Computed values

DFT-r2SCAN run on amorphous InGaZnO_x (In/Ga/Zn molar ratio 3/1/2), O atom (bonded to 1 In, 1 Ga and 1 Zn; 3.79 Å from the defect) at an O vacancy (charge 0; the missing O was bonded to 1 In and 3 Zn; nearest metals In at 1.7 Å, Zn at 2.0 Å, Zn at 2.3 Å, Zn at 2.5 Å and Zn at 3.4 Å) (remark: not checked against measurements; a learned potential made the glass; it may ionize in a larger cell; with the core hole its sign may differ) finished: O 1s BE shift (initial state only) vs. mean O BE of the defect-free film = -0.46 eV, defect-induced initial-state shift in the O 1s binding energy of the same atom = 0.02 eV
ωB97M-V//r2SCAN+rVV10 run on m-ZrO2(-111), clean surface, reaction Zr(CH3COO)* + CH3COOH(g) → Zr(CH3COO)2* + H* (on O) at a top Zr atom (originally bonded to 6 O), surface unit cell of 1.33 nm² (remark: not checked against measurements; a state may be metastable) finished: reaction energy of the ligand's uptake = -2.20 eV
ωB97M-V/C-PCM//B3LYP-D4 run on aqueous reaction in which H2O2 combined with NH3 oxidizes the silicon–silicon bond of Si(SiH3)2(OH)-SiH3 (a molecular model of silicon), stepwise oxidation mechanism, with 3 additional explicit waters, etchant as a preformed complex at 1 M (remark: this method missed its lab check) finished: free energy of activation ΔG_act (25 °C, max. rise from reactants or any prior minimum) = 57.9 kJ mol⁻¹, common logarithm of the transition-state theory (TST) rate per bond per second with 1 molar pre-associated etchant at 25 °C = 2.6
ωB97M-V//r2SCAN+rVV10 run on amorphous HfO2 with 6.7 × 10¹⁴ F atoms/cm², MoF6 adsorbed, 1.19 nm² surface unit cell (remark: not checked against measurements; includes a rearrangement of the surface; one patch of a glass that a learned potential made; the slab has a lower form) finished: adsorption energy for molecular (undissociated) adsorption, negative if favourable = -1.71 eV
harmonic transition-state theory on rev-vdW-DF2 run on dissociation of adsorbed CHOH into adsorbed CH and OH on the Si-terminated C54 TiSi2(111) surface (remark: this method missed its lab check on barriers) finished: log10 of the forward rate constant in s⁻¹ at 200 °C = 9.5, log10 of the forward rate constant in s⁻¹ at 300 °C = 10.1, log10 of the forward rate constant in s⁻¹ at 400 °C = 10.5, log10 of the backward rate constant in site⁻¹ s⁻¹ at 300 °C and unit coverages = -4.4
rev-vdW-DF2 run on solid Hf(C8H13O3)2(OiPr)2 (C8H13O3 has SMILES CC([O-])=CC(=O)OC(C)(C)C), 2 formula units per primitive cell of the C2/c molecular crystal finished: mean Hf–O bond distance = 2.079 Å, smallest intermolecular H–H separation = 2.19 Å, shortest intermolecular C···H distance = 2.78 Å, shortest intermolecular O···H distance = 2.64 Å
a collision-limit estimate on PBE0-D3(BJ) run on gas-phase reaction Al(iPrCp)3 → Al(iPrCp)2 + iPrCp (remark: not checked against measurements) finished: log₁₀ of the upper-bound high-pressure-limit rate coefficient in s⁻¹ at 200 °C = -7.4, log₁₀ of the upper-bound high-pressure-limit rate coefficient in s⁻¹ at 300 °C = -2.3, log₁₀ of the upper-bound high-pressure-limit rate coefficient in s⁻¹ at 400 °C = 1.3
LAK + Boltzmann transport with a constant relaxation time run on BaPtP (P213), r2SCAN structure (remark: the same calculation in r2SCAN missed its lab check on Hall coefficients for a constant mean free path; the mean Hall coefficient's sign depends on the scattering that is assumed) finished: weak-field ordinary Hall coefficient at 295 K = -7.38 ×10⁻¹⁰ m³/C
RPBE//r2SCAN+rVV10 run on amorphous-phase AlF3, reaction AlI2* + F* → Al vacancy + AlFI2(g) at a top Al atom (originally bonded to 5 F), surface unit cell of 1.39 nm² (remark: not checked against measurements; one site of one small amorphous model) finished: etch product desorption energy = 1.75 eV
r2SCAN on HSE06 geometries run on wurtzite ZnO (P63mc), Mn on Zn's site, charge +2, spin 3/2, about Cs symmetry, nucleus: O with 1 Mn at 1.77 Å and 3 Zn at 2.13 to 2.14 Å, 1.77 Å from the atom with the most spin finished: ¹⁷O NQCC = -4.36 MHz, Voronoi spin population of the atom = 0.029 electrons
DFT-r2SCAN run on V_O near the interface of orthorhombic Hf0.5Zr0.5O2 with its (100) face on amorphous SiO2, 1.8 Å into orthorhombic Hf0.5Zr0.5O2 from interface 2, site bonded to 1 Hf + 2 Zr (remark: one site in one model; the same calculation in HSE06 missed its lab check) finished: (+1/0) charge transition level above the VBM of orthorhombic Hf0.5Zr0.5O2 = 3.29 eV, (0/-2) charge transition level above the VBM of orthorhombic Hf0.5Zr0.5O2 = 4.13 eV
RPBE + defect scattering theory run on niobium trialuminide (No. 139), Nb(Al), 4d Wyckoff site of Al, TiAl3 structure type, Pearson symbol tI8 (remark: not checked against measurements; only the initial slope, as a whole at.% may add far less; may not be converged with the cell's size) finished: orientationally averaged specific residual resistivity (dilute limit) = 83.2 μΩ cm per at.%
DFT-PBEsol run on tantalum monocarbide (No. 225), random substitution of tantalum by titanium, Ta-site fraction 24%, overall site fraction 12.0/100 finished: typical Ti–Ti NN distance = 3.08 Å, typical nearest-neighbor distance from Ti to Ta = 3.08 Å, typical nearest-neighbor distance from Ti to C = 2.17 Å, typical Ta–Ta NN distance = 3.10 Å, typical nearest-neighbor distance from Ta to C = 2.19 Å, typical C–C NN distance = 3.09 Å
transition-state theory on optB88-vdW//r2SCAN+rVV10 run on amorphous Al2O3 with 7.2×10¹⁴ OH/cm², reaction O-H* + AlMe3 → O-AlMe2* + CH4 (AlMe3 = trimethylaluminium) at a full inhibitor layer of bis(dimethylamino)dimethylsilane (bound by SiMe2(NMe2)2 + H* → SiC4H12N* + C2H7N; 1.8 per nm²), 1.11 nm² periodic slab, gas held at 10 Pa (remark: not checked against measurements; one patch of a glass that a learned potential made; the slab has a lower form; with estimated vibrations) finished: Ea(from adsorbed state, 250 °C) in the Arrhenius rate law = 1.09 eV, lg(k/s⁻¹) for the reaction starting from the adsorbed state, 250 °C = 2.6, base-10 logarithm of the reverse rate coefficient in s⁻¹ at 250 °C = -8.3, Arrhenius activation energy for product desorption into the gas phase at 250 °C = 0.17 eV, base-10 logarithm of the product desorption rate constant in s⁻¹ at 250 °C = 11.5, log10 of the probability of reaction per gas-surface collision at 250 °C = -1.3
DFT-r2SCAN run on zirconium boride (No. 191), Al in solid solution, rich limits from the elemental reference phases or the onset of spontaneous vacancy formation, neglecting secondary compound phases (remark: not checked against measurements; may not be converged with the cell's size; this route is in doubt) finished: activation energy for interstitial diffusion at equilibrium under Zr-rich conditions, referenced to the most stable site = 10.62 eV, activation energy for interstitial diffusion at equilibrium under B-rich conditions, referenced to the most stable site = 11.97 eV
ωB97X-D3(BJ) run on intermediate formed when TaBr5 undergoes gas-phase ligand exchange with AlCl3 to yield TaBr4Cl and AlBrCl2, singlet spin state, old bonds retained alongside the new finished: molar entropy at 298 K and 1 bar referenced to the isolated reactants = -168.1 J/(mol K), net charge of the first reactant fragment from Hirshfeld population analysis = 0.14 e